With r²SCAN, we obtain for a Sb-for-In substitution (Sb_In) in indium phosphide (total magnetization (μB): 0 for q = +2, 1 for q = +1) a mass-weighted lattice relaxation ΔQ between the +2 and +1 charge states of 1.85 amu^½ Å and a largest shift in atomic position between the relaxed +2 and +1 charge states of 0.11 Å. With r2SCAN+rVV10, we obtain for the reaction Ge-Se + H2O → Ge-OH + H-Se of one molecule with one Ge-Se bond in GeSe with an amorphous structure (one Ge–Se–Ge linkage of 94° picked for low TS energy, reacting bond 2.43 Å, with 2 Se and 2 Ge on the attacked Ge and 2 Ge on the leaving Se) (remark: this method missed its lab check on reaction energies; a learned potential made the glass) a Gibbs free energy of reaction at 25 °C with each gas at 1 bar of 0.65 eV, a Gibbs free energy of reaction at 400 °C with each gas at 1 bar of 1.23 eV and a Gibbs free energy of reaction at 900 °C with each gas at 1 bar of 1.94 eV. With r²SCAN, we obtain for a Sn–F defect pair (Sn_Ge–F_i) in zinc-blende Si0.5Ge0.5 (an ordered alloy, charge -1, C3v symmetry, local vibrational mode: the highest of 3, mainly a stretch of Si-F) (remark: may depend on the cell's size and k-points) a fraction of the mode's kinetic energy on a Si atom 1.80 Å from the defect's F atom of 0.29, a proportion of the vibrational mode's kinetic energy localised on the fluorine of the defect of 0.24, a normalized kinetic energy distribution (KED) weight of the Si atom contributing most to the mode out of 3 nearby of 0.12, a normalized kinetic energy distribution (KED) weight of the Si atom contributing 2nd most to the mode out of 3 nearby of 0.11, a squared amplitude of the normalized mass-weighted eigenvector on a nearby Si atom (3rd largest value among 3 such atoms) of 0.11 and an angular deviation from ⟨111⟩ of the motion of the fluorine atom in the defect of 0 degrees. With r2SCAN+rVV10, we obtain for one In adatom at the triangular-microfaceted B step of the Ir(111) surface (remark: this method missed its lab check on barriers; the program warned about an electronic state) an upper-terrace surface diffusion activation energy, hop mechanism of 0.082 eV, a diffusion barrier for hopping along the lower step edge of 0.311 eV, a step-edge crossing barrier for a downward hop, referenced to the adatom at the upper edge of 0.162 eV and a Schwoebel barrier for hopping over the step edge (descent saddle less terrace saddle) of 0.047 eV. With PBEsol on r2SCAN+rVV10 geometries, we obtain for a free-standing HfO2 slab (parent phase: polar orthorhombic Pca21, orientation: (100), cation layers: 6) (polar axis along c, 1×2 supercell, clean surfaces, 2 Lu substituting for Hf in the second cation layer, 1 O vacancy, both per 51 Å² supercell) (remark: the same calculation in r2SCAN+rVV10 missed its lab check; the doped film is only metastable with the dopants in the middle; includes a rearrangement of a face with the dopants in the middle) an E_seg of Lu from mid-film, negative = favorable of -0.155 eV per Lu. Calculations on a pair made of a vanadium-for-Si substitution and a C vacancy in 4H-silicon carbide (4H polytype, charge -2, spin 1/2, on the hexagonal site of C and the quasi-cubic site of Si, about Cs symmetry, nucleus: C with 4 Si at 1.88 to 1.91 Å, 2.85 Å from the atom with the most spin) with r2SCAN on HSE06 geometries yield a ∫(ρ↑ − ρ↓) dV over the atom's Voronoi cell of -0.010 electrons. Calculations on a Cl atom (bonded to Al, and to Al of the surface; Cl-Al 2.39 Å, Cl-surface Al 2.24 Å) of intact adsorbed AlCl3 on F/AlN(0001) at θ = 0.75 F per surface Al (surface coverage 1.00 nm⁻²) with r2SCAN on r2SCAN+rVV10 geometries (remark: the slab has an unscreened polarization field; partly dissociated, with a bond stretched by over 18%; at best metastable, as a reacted form is lower; a bond of the surface opens) yield a ground-state Bader charge of Cl of -0.79 e, a Cl Bader charge (core-hole state, incl. hole charge) of -0.02 e and an adsorbate Bader electron gain in the core-hole state (overstates charge transfer) of 0.17. With HSE06 on r2SCAN geometries, we obtain for Al_Zn-doped MgZnO2 (Pmc21) at 6.25% site fraction, 1.3×10²¹ Al/cm³ (neutral dopants arranged periodically in an ordered alloy, fixed undoped r2SCAN cell, without spin-orbit interaction) (remark: not checked against measurements) a Fermi level position above the CBM of 1.135 eV. Calculations on platinum dialuminide (space group Fm-3m) with PBEsol + non-self-consistent spin-orbit coupling on rescaled r2SCAN geometries (remark: not checked against measurements) yield a bulk ballistic conductance per unit area along [011] at 300 K of 0.857 ×10¹⁵ S/m². With r²SCAN, we obtain for C on Al's site next to Si on Al's site in alpha-Al2O3 (space group R-3c) (in its lowest form at each charge) (remark: not checked against measurements) a relaxation volume for q = +1, E_F at the VBM of -4.0 Å3 and a trace of the relaxation volume tensor for q = +1, E_F at the CBM of 3.9 Å3. Calculations on the reaction Ge-Se + H2 → Ge-H + H-Se of one molecule with one Ge-Se bond in GeSe2 with an amorphous structure (at one typical 2.38 Å bond of the attacked GeSe4 unit, leaving Se shared by 2 Ge with a bond angle of 80°, product-state values) with r2SCAN+rVV10 (remark: a learned potential made the glass) yield a distance between the attacked Ge and the leaving Se of 3.21 Å, a distance of the molecule's attacking hydrogen atom from the attacked germanium atom of 1.54 Å, a H–H separation between the attacking and transferring atoms of the molecule of 4.09 Å and a distance d(Se–H) between the leaving and transferred atoms of 1.48 Å. With r²SCAN, we obtain for a N–vacancy defect pair (N_O–V_O) in romarchite (tin monoxide) (in the q = +1 charge state) (remark: such values missed their lab check) an initial-state chemical shift of the O 1s binding energy with respect to the defect-free host, averaged over 2 atoms located 2.7 Å from the center of the defect of 0.23 eV, an initial-state O 1s core-level shift ΔE_B with respect to the perfect crystal for the atom at 3.1 Å from the defect centre of 0.24 eV, an initial-state O 1s core-level shift ΔE_B with respect to the perfect crystal for the atom at 3.2 Å from the defect centre of 0.28 eV, an initial-state O 1s core-level shift ΔE_B with respect to the perfect crystal for the atom at 3.7 Å from the defect centre of 0.34 eV, an initial-state O 1s core-level shift ΔE_B with respect to the perfect crystal for the atom at 4.1 Å from the defect centre of 0.19 eV and an initial-state O 1s core-level shift ΔE_B with respect to the perfect crystal for the atom at 4.8 Å from the defect centre of 0.38 eV. With a mean-field microkinetic model on rev-vdW-DF2 (worse than guessing on published processes), we obtain for thermal ALD of ScSi on Sc/Si-terminated ScSi(010) (axes c < a < b) from Sc(Me-amd)3, then SiCl4, then H2 (doses: 10 Pa for 2 s then 100 Pa for 10 s then 100 Pa for 10 s, with 5 s purges, Me-amd: N,N'-dimethylacetamidinate) (remark: this model missed its lab check; the model has no silicide that is richer in Si; the model has no sink for the precursor's carbon, so any that stays limits growth; some by-products' volatility is assumed; saturation is unsure, as dense layers rebuild the surface; no growth of ScSi, with solid ScN favoured; that may be false, as this functional puts deposition too far uphill) a net GPC (Sc, 100 °C) of 0.00 atoms/nm², a net GPC (Sc, 300 °C) of 0.00 atoms/nm² and a net GPC (Sc, 400 °C) of 0.025 atoms/nm². With DD-RSH-CAM, we obtain for a Mo-for-Ti substitution (Mo_Ti) in rhombohedral barium titanate (space group R3m) (remark: less sure for a partly filled d or f shell) a (+/2+) defect level above the top of the valence band of 2.93 eV and a (+/2+) defect level below the bottom of the conduction band of 2.26 eV. With r2SCAN-D4/SMD//B3LYP-D4, we obtain for the cleavage of the In–Sb bond by H3PO4 in water for the In(OH)2(H2O)-SbH2 cluster model of InSb (microsolvated by 3 extra waters, 1 mol/L etchant, metal binds the entering ligand first) (remark: this method missed its lab check; includes the metal's uptake of water; the metal may hold too few waters) a Gibbs energy ΔG of the post-reactive complex relative to the reactants at infinite separation (25 °C) of -12.1 kJ mol⁻¹. With r2SCAN-D4/SMD//B3LYP-D4, we obtain for the cleavage of the Nb–O bond by HF in water for the NbO(OH)2-ONbO(OH)2 cluster model of Nb2O5 (microsolvated by 3 extra waters, 1 mol/L etchant, metal binds the entering ligand first) (remark: this method missed its lab check; the change with temperature is unreliable; the metal has fewer neighbors than in many solids, so may react far more easily than its film; the metal may hold too few waters; ωB97M-V's barriers on metals are below measured ones; forms with a further bridge, which can be much lower, were left out) a log10 of the reaction rate per bond in 1/s from the Eyring equation at 80 °C with 1 M etchant of 8.1.